According to DFT (r2SCAN), SrLaON (P4/mmm) has an average QTAIM atomic volume of Sr of 16.9 Å^3, an average QTAIM atomic volume of La of 20.2 Å^3, an average QTAIM atomic volume of O of 16.6 Å^3 and an average QTAIM atomic volume of N of 18.1 Å^3.
At the DFT (r2SCAN) level, BaGa2SiO6 (C2/c) shows an average QTAIM atomic volume of Ba of 23.8 Å^3, an average QTAIM atomic volume of Ga of 9.8 Å^3, an average QTAIM atomic volume of Si of 2.8 Å^3 and an average QTAIM atomic volume of O of 16.8 Å^3.
According to DFT (r2SCAN), Y3Cu2Ga3 (Cmcm) has an average QTAIM atomic volume of Y of 16.6 Å^3, an average QTAIM atomic volume of Cu of 19.4 Å^3 and an average QTAIM atomic volume of Ga of 23.9 Å^3.
At the DFT (r2SCAN) level, Pb2SnO4 (P42/mbc) shows an average QTAIM atomic volume of Pb of 26.9 Å^3, an average QTAIM atomic volume of Sn of 10.2 Å^3 and an average QTAIM atomic volume of O of 14.8 Å^3.
According to DFT (r2SCAN), YScCuGa (F-43m) has an average QTAIM atomic volume of Y of 16.0 Å^3, an average QTAIM atomic volume of Sc of 12.7 Å^3, an average QTAIM atomic volume of Cu of 23.1 Å^3 and an average QTAIM atomic volume of Ga of 28.0 Å^3.
According to DFT (r2SCAN), ZrTa5Nb6 (Immm) has an average QTAIM atomic volume of Zr of 15.6 Å^3, an average QTAIM atomic volume of Ta of 19.4 Å^3 and an average QTAIM atomic volume of Nb of 18.0 Å^3.
According to r²SCAN+rVV10, C14H14BrNO2 (Cc) has an average QTAIM atomic volume of C of 9.3 Å^3, an average QTAIM atomic volume of H of 6.6 Å^3, an average QTAIM atomic volume of O of 19.3 Å^3, an average QTAIM atomic volume of N of 11.7 Å^3 and an average QTAIM atomic volume of Br of 35.7 Å^3.
According to r²SCAN+rVV10, C26H20B2F8N8Pd (P-1) has an average QTAIM atomic volume of Pd of 18.9 Å^3, an average QTAIM atomic volume of B of 1.0 Å^3, an average QTAIM atomic volume of C of 10.5 Å^3, an average QTAIM atomic volume of N of 11.2 Å^3, an average QTAIM atomic volume of H of 5.7 Å^3 and an average QTAIM atomic volume of F of 15.6 Å^3.